formula	symmetry	method	remark	ΔHf [eV/atom]
intermetallic Au₃Cd₂	No. 139	mBEEF	doubtful: it includes the strain energy of another functional's geometry	-0.1
TaSbO₅	No. 85	SevenNet-0 (machine-learned potential)	-	-2.0
Al₃Bi₂SbO₆	No. 12	MACE-MPA-0 (machine-learned potential)	-	-2.0
sodium yttrium ruthenium hydride (NaYRuH₆)	No. 216	GGA-PBEsol	-	-0.6
BiSnSbTe₄	No. 160	r²SCAN	doubtful: it includes the strain energy of another functional's geometry	-0.2
MgPb₄Te₃SSe	No. 8	PET-OMAD-S (machine-learned potential)	-	-0.5
intermetallic Sc₃HfZr₂Ru₆	No. 71	optB86b-vdW	doubtful: it includes the strain energy of another functional's geometry	-0.7
ordered MoSe₁.₅Te₀.₅	No. 187	GGA-PBEsol	doubtful: it includes the strain energy of another functional's geometry	-0.5
B4PAsSb2	Amm2	vdW-DF3-opt2	-	0.2
CdPbGe₂P₄	No. 82	PET-OMAD-S (machine-learned potential)	-	0.1
KInCl4	I41/a	r2SCAN+rVV10	-	-1.8
ordered Cd₀.₂Hg₀.₂Zn₀.₆Se	No. 44	AM05	doubtful: it includes the strain energy of another functional's geometry	-0.5